A surface Ir atom (bonded to 2 H, O and 9 Ir, and to C of the adsorbate; 0.9 Å below the adsorbate-free surface's top heavy atom) beside reacted Ta(NMe2)5 (split into C10H28N5Ta (on Ir and O) and 2 × H (on Ir)) on Ir(111) surface with a 1/4 ML (2×2) oxygen overlayer in fcc hollow sites (areal coverage of 0.98 per square nanometer) was studied in r2SCAN+rVV10 (remark: other products may be lower), where its d_Ir-H equals 1.80 Å, its d_Ir-O equals 2.10 Å, its min. Ir-Ir bond distance equals 2.70 Å, its max. Ir-Ir bond distance equals 3.10 Å and its d(Ir–C_ads) equals 2.09 Å.